formula	symmetry	case	method	result
Nb2B	Cmcm	-	B3LYP	theoretical band gap 0.0 eV
Te4V5	C2/m	wavelength: 633, thickness: 10	r²SCAN	mean ε2 of the transitions between bands from 800 to 2500 nm 8.7
dihafnium selenide	P63/mmc	-	r²SCAN	density 11.56 g/cm³; energy above competing phases -43 meV/atom; cohesive energy 6.02 eV/atom; states at Fermi level 0.35 per eV per atom
NaPd3Sb2	P6mm	-	isotropic Eliashberg theory in PBEsol	superconducting temperature by isotropic Eliashberg theory 1.1 K